{"formula": "rhombohedral CoCu3", "sg": "R-3m", "xc": "r2SCAN meta-GGA", "electronic density of states near the Fermi level (within about 0.2 eV) [states/eV per atom]": 0.454, "avg. Fermi velocity v_F [10⁵ m/s]": 5.737, "spin polarization near the Fermi level [%]": -39.47, "largest single-site spin moment (m_max) [μB]": 1.944}
{"formula": "tetragonal SrAuSn2Si", "sg": "I4mm", "xc": "optB86b-vdW", "average volume per atom [Å³ per atom]": 25}
{"formula": "hexagonal Zr2S", "sg": "P63/mmc", "case": "+0.75% axial strain in the [0001] direction", "xc": "OFR2", "average volume per atom [Å³ per atom]": 20}
{"formula": "tetragonal K2BeGeTe4", "sg": "I-4", "case": "(001) biaxial strain, ε = +2%", "xc": "HSE06 hybrid DFT", "theoretical minimum direct band gap [eV]": 2.055}
{"formula": "cubic Cs2SCl6", "sg": "Fm-3m", "xc": "PET-OMAD-S (machine-learned potential)", "min. optical phonon freq. at Γ (imag. as negative) [cm-1]": 49.76}
{"formula": "trigonal Sc2Hf3N4", "sg": "P-3m1", "xc": "HSE06 hybrid DFT", "theoretical band gap [eV]": 0.0}
{"formula": "rhombohedral ZnHfN2", "sg": "R-3m", "xc": "DFT-LDA", "min. optical phonon freq. at Γ (imag. as negative) [cm-1]": 82.84}
{"formula": "orthorhombic Ti2TaMo3", "sg": "Cmmm", "xc": "AM05", "electronic density of states near the Fermi level (within about 0.2 eV) [states/eV per atom]": 1.454}
{"formula": "cubic CoNi3Al8", "sg": "Pm-3m", "xc": "DFT (PBEsol)", "electronic density of states near the Fermi level (within about 0.4 eV) [states/eV per atom]": 0.512, "highest Γ-point phonon frequency of the simulation cell [cm-1]": 336.7}
{"formula": "monoclinic Sc2CuAgSe4", "sg": "Cm", "xc": "DFT (PBEsol)", "average volume per atom [Å³ per atom]": 21}
{"formula": "rhombohedral Ge5SSe3Te", "sg": "R3m", "case": "at p = 6 GPa", "xc": "HSEsol+SOC", "theoretical band gap [eV]": 0.2}
{"formula": "hexagonal ZrS2", "sg": "P63mc", "case": "(0001) biaxial strain, ε = -3%", "xc": "DFT-LDA", "total energy per atom referenced to zero strain [meV atom⁻¹]": 22.11, "mean in-plane stress (negative in compression) [GPa]": -5.874}
{"formula": "tetragonal TiZn2Si", "sg": "P4/mmm", "case": "(001) biaxial strain, ε = -1%", "xc": "r2SCAN meta-GGA", "electronic density of states near the Fermi level (within about 0.2 eV) [states/eV per atom]": 0.280, "avg. Fermi velocity v_F [10⁵ m/s]": 6.599, "total energy per atom referenced to zero strain [meV atom⁻¹]": 2.569, "mean in-plane stress (negative in compression) [GPa]": -2.978}
{"formula": "rhombohedral Zr3ON", "sg": "R-3", "xc": "HISS", "average volume per atom [Å³ per atom]": 14}
{"formula": "orthorhombic LaLuSe3", "sg": "Pnma", "xc": "DD-RSH-CAM", "theoretical minimum direct band gap [eV]": 3.296}
{"formula": "tetragonal Ru2Ni3Ag", "sg": "P4/mmm", "xc": "HSE06 hybrid DFT", "electronic density of states near the Fermi level (within about 0.2 eV) [states/eV per atom]": 0.758}
{"formula": "tetragonal MnGaSi", "sg": "I4/mmm", "case": "+2% biaxial strain parallel to (001), zero out-of-plane strain", "xc": "r2SCAN meta-GGA", "electronic density of states near the Fermi level (within about 0.2 eV) [states/eV per atom]": 0.412, "total energy per atom referenced to zero strain [meV atom⁻¹]": 11.73, "mean in-plane stress (negative in compression) [GPa]": 6.825}
{"formula": "trigonal LaHfNi2Ge2", "sg": "P-3m1", "case": "using the LaTiNi2Ge2 cell parameters", "xc": "HSE06 hybrid DFT", "theoretical band gap [eV]": 0.0}
{"formula": "tetragonal SiS2", "sg": "I-42d", "case": "+3.38% shear strain between [110] and [001]", "xc": "DFT (PBEsol)", "total energy per atom referenced to zero strain [meV atom⁻¹]": 2.494, "shear stress τ [GPa]": 1.091}
{"formula": "trigonal RbScSbH", "sg": "P3m1", "xc": "SevenNet-0+D3(BJ) (machine-learned potential)", "average volume per atom [Å³ per atom]": 30}
{"formula": "tetragonal V3Mn2Fe", "sg": "P4/mmm", "xc": "DFT (PBEsol)", "lattice parameter a [Å]": 2.838, "unit-cell parameter c [Å]": 8.486, "mass density [g cm⁻³]": 7.739, "average nearest-neighbor distance [Å]": 2.447}
{"formula": "orthorhombic SiTe", "sg": "Cmc21", "case": "(010) biaxial strain, ε = -2%", "xc": "evGW@r2SCAN", "theoretical minimum direct band gap [eV]": 1.203}
{"formula": "TiGeO4", "sg": "Cmmm", "xc": "r2SCAN meta-GGA", "average volume per atom [Å³ per atom]": 10}
{"formula": "trigonal ordered ZnS0.5Te0.5", "sg": "P3m1", "case": "+3% strain along [0001], no Poisson relaxation", "xc": "r2SCAN meta-GGA", "average nearest-neighbor distance [Å]": 2.444, "minimum distance from S to its nearest neighbors [Å]": 2.364, "first-shell S bond distance (max.) [Å]": 2.454}